Simulation summary

Q: What does DFT-HSE06 give for the point defect S$_{O}$ in zinc oxide (ZnO) (charge +1, spin 1/2, about C1 symmetry, nucleus: Zn with 3 O at 1.93 to 1.94 Å and 1 S at 2.28 Å, 2.28 Å from the atom with the most spin, the lower in isotropic coupling's size of 2 such) (remark: this charge is never the stable one; not fully relaxed; probably depends on the cell's size; sensitive to the k-mesh; the isotropic part lacks core polarization)?
A: The ⁶⁷Zn HFC tensor eigenvalue of least magnitude is -16.3 MHz, the middle ⁶⁷Zn A-tensor principal value (ordered by magnitude) is -25.5 MHz and the zinc-67 hyperfine interaction along the principal axis of strongest coupling is -30.8 MHz.

Q: What does DFT-HSE06 give for Re on Ga's site in InGaZnO4 (P2/m) (Ga and Zn ordered in rows, charge +1, spin 3/2, about C1 symmetry, nucleus: Zn with 4 O at 1.95 to 1.98 Å, 3.52 Å from the atom with the most spin) (remark: the isotropic part lacks core polarization)?
A: The ⁶⁷Zn HFC tensor eigenvalue of least magnitude is 8.50 MHz, the middle ⁶⁷Zn A-tensor principal value (ordered by magnitude) is 8.56 MHz and the zinc-67 hyperfine interaction along the principal axis of strongest coupling is 10.0 MHz.